Calculated properties

Crystal, Case, Method, Remark, Result
"Ta- and N-doped o-ZrO₂ (Pca2₁), Ta on 12.5% of cation sites and N on 6.25% of anion sites", "stress-free, one quasi-random Zr28Ta4O60N4 cell, single domain, axis 1 the long one and 3 along the polarization as counted from fluorite", LDA, not checked against measurements, "piezoelectric constant d33 -2.4 pm/V; piezoelectric constant d31 -1.5 pm/V; piezoelectric constant d32 -2.7 pm/V; piezoelectric constant d15 -2.9 pm/V; piezoelectric constant d24 9.6 pm/V; piezoelectric constant d33,f of a clamped film (along c) -3.86 pm/V"
polar Pca2₁ ZrO₂ with cation-site fractions of 9.38% Al and 9.38% V, "stress-free, one quasi-random Zr26Al3V3O64 cell, single domain, axis 1 the long one and 3 along the polarization as counted from fluorite", r2SCAN+rVV10, "not checked against measurements; the polar phase is strongly distorted; uncertain, as one strain is very soft; functionals disagree widely", piezoelectric constant d33 2.2 pm/V
polar Pca2₁ ZrO₂ with cation-site fractions of 12.5% Al and 12.5% Ta, "stress-free, one quasi-random Zr24Al4Ta4O64 cell, single domain, axis 1 the long one and 3 along the polarization as counted from fluorite", PBEsol, "not checked against measurements; uncertain, as one strain is very soft", piezoelectric constant d33 -3.6 pm/V; piezoelectric constant d31 -11.5 pm/V; piezoelectric constant d32 -2.0 pm/V; piezoelectric constant d15 -10.1 pm/V; piezoelectric constant d24 8.5 pm/V
"Hf₀.₇₅Zr₀.₂₅O₂:Sr (Pca2₁, 3.12% cation-site substitution, 1.56% of O sites vacant for charge balance)", "stress-free, one quasi-random Hf23Zr8SrO63 cell, single domain, axis 1 the long one and 3 along the polarization as counted from fluorite", PBEsol, not checked against measurements, "piezoelectric constant d33 -2.2 pm/V; piezoelectric constant d31 -2.0 pm/V; piezoelectric constant d32 -2.7 pm/V; piezoelectric constant d15 -2.7 pm/V; piezoelectric constant d24 7.3 pm/V; piezoelectric constant d33,f of a clamped film (along c) -3.77 pm/V"
wurtzite GaN with Ca on 8.33% of the cation sites and Hf on 8.33% of the cation sites, "stress-free, one quasi-random Ga40Ca4Hf4N48 cell, single domain", LDA, the same calculation in r2SCAN+rVV10 missed its lab check, "piezoelectric constant d33 5.9 pm/V; piezoelectric constant d31 -2.7 pm/V; piezoelectric constant d15 -4.3 pm/V; piezoelectric constant d33,f of a clamped film (along c) 3.90 pm/V"
polar Pca2₁ HfO₂ with cation-site fractions of 12.5% Lu and 12.5% Ta, "stress-free, one quasi-random Hf24Lu4Ta4O64 cell, single domain, axis 1 the long one and 3 along the polarization as counted from fluorite", PBEsol, not checked against measurements, "piezoelectric constant d33 -2.0 pm/V; piezoelectric constant d31 -3.3 pm/V; piezoelectric constant d32 -1.7 pm/V; piezoelectric constant d15 -2.9 pm/V; piezoelectric constant d24 8.2 pm/V; piezoelectric constant d33,f of a clamped film (along c) -3.61 pm/V"
"HfO₂:Mg (Pca2₁, 3.12% cation-site substitution, 1.56% of O sites vacant for charge balance)", "stress-free, one quasi-random Hf31MgO63 cell, single domain, axis 1 the long one and 3 along the polarization as counted from fluorite", r2SCAN+rVV10, not checked against measurements, "piezoelectric constant d33 -1.8 pm/V; piezoelectric constant d31 -2.4 pm/V; piezoelectric constant d32 -2.0 pm/V; piezoelectric constant d15 -2.5 pm/V; piezoelectric constant d24 6.6 pm/V; piezoelectric constant d33,f of a clamped film (along c) -3.11 pm/V"
"V- and N-doped o-HfO₂ (Pca2₁), V on 6.25% of cation sites and N on 3.12% of anion sites", "stress-free, one quasi-random Hf30V2O62N2 cell, single domain, axis 1 the long one and 3 along the polarization as counted from fluorite", r²SCAN, not checked against measurements, "piezoelectric constant d33 -1.4 pm/V; piezoelectric constant d31 -8.6 pm/V; piezoelectric constant d32 -1.8 pm/V; piezoelectric constant d15 -7.3 pm/V; piezoelectric constant d24 6.7 pm/V; piezoelectric constant d33,f of a clamped film (along c) -3.83 pm/V"
ferroelectric HfO₂ (space group Pca2_1) doped with yttrium at 12.5% of the cation sites in clusters of neighboring atoms and compensated by vacancies at 3.12% of the oxygen sites, "stress-free, Hf28Y4O62 cell, single domain, axis 1 the long one and 3 along the polarization as counted from fluorite", r²SCAN, not checked against measurements; functionals disagree widely, "piezoelectric constant d33 3.0 pm/V; piezoelectric constant d33,f of a clamped film (along c) 1.88 pm/V"
wurtzite GaN with Zn on 4.17% of the cation sites and Ge on 4.17% of the cation sites, "stress-free, one quasi-random Ga44Zn2Ge2N48 cell, single domain", r²SCAN, the same calculation in r2SCAN+rVV10 missed its lab check, "piezoelectric constant d33 2.4 pm/V; piezoelectric constant d31 -1.3 pm/V; piezoelectric constant d15 -2.9 pm/V; piezoelectric constant d33,f of a clamped film (along c) 1.82 pm/V"
"La- and F-doped o-ZrO₂ (Pca2₁), La on 6.25% of cation sites and F on 3.12% of anion sites", "stress-free, one quasi-random Zr30La2O62F2 cell, single domain, axis 1 the long one and 3 along the polarization as counted from fluorite", PBEsol, not checked against measurements, "piezoelectric constant d33 -2.8 pm/V; piezoelectric constant d31 -3.0 pm/V; piezoelectric constant d32 -2.2 pm/V; piezoelectric constant d15 -3.5 pm/V; piezoelectric constant d24 11.1 pm/V; piezoelectric constant d33,f of a clamped film (along c) -4.50 pm/V"
wurtzite Ga₀.₇₅Sc₀.₂₅N doped with 8.33% La on the cation sites, "stress-free, one quasi-random Ga32Sc12La4N48 cell, single domain", r²SCAN, the same calculation in r2SCAN+rVV10 missed its lab check, "piezoelectric constant d33 12.6 pm/V; piezoelectric constant d31 -4.9 pm/V; piezoelectric constant d15 -5.4 pm/V; piezoelectric constant d33,f of a clamped film (along c) 7.84 pm/V"
polar Pca2₁ ZrO₂ with cation-site fractions of 6.25% Ga and 6.25% Nb, "stress-free, one quasi-random Zr28Ga2Nb2O64 cell, single domain, axis 1 the long one and 3 along the polarization as counted from fluorite", PBEsol, not checked against measurements, "piezoelectric constant d33 -2.3 pm/V; piezoelectric constant d31 -5.3 pm/V; piezoelectric constant d32 -3.3 pm/V; piezoelectric constant d15 -4.9 pm/V; piezoelectric constant d24 13.0 pm/V; piezoelectric constant d33,f of a clamped film (along c) -4.78 pm/V"
"Hf₀.₅Zr₀.₅O₂:Dy (Pca2₁, 18.8% cation-site substitution, 4.69% of O sites vacant for charge balance)", "stress-free, one quasi-random Hf13Zr13Dy6O61 cell, single domain, axis 1 the long one and 3 along the polarization as counted from fluorite", r2SCAN+rVV10, "not checked against measurements; the polar phase is strongly distorted; a more distorted form of the stress-free polar phase is lower; uncertain, as one strain is very soft; functionals disagree widely", piezoelectric constant d33 -0.6 pm/V
"Hf₀.₂₅Zr₀.₇₅O₂:Y (Pca2₁, 12.5% cation-site substitution, 3.12% of O sites vacant for charge balance)", "stress-free, one quasi-random Zr21Hf7Y4O62 cell, single domain, axis 1 the long one and 3 along the polarization as counted from fluorite", PBEsol, not checked against measurements; a more distorted form of the stress-free polar phase is lower, "piezoelectric constant d33 -2.1 pm/V; piezoelectric constant d31 2.8 pm/V; piezoelectric constant d32 -3.0 pm/V; piezoelectric constant d15 3.7 pm/V; piezoelectric constant d24 13.7 pm/V; piezoelectric constant d33,f of a clamped film (along c) -2.26 pm/V"
"HfO₂:Ti (Pca2₁, Ti on 12.5% of cation sites)", "stress-free, one quasi-random Hf28Ti4O64 cell, single domain, axis 1 the long one and 3 along the polarization as counted from fluorite", r²SCAN, not checked against measurements; functionals disagree widely, "piezoelectric constant d33 -3.1 pm/V; piezoelectric constant d33,f of a clamped film (along c) -5.69 pm/V"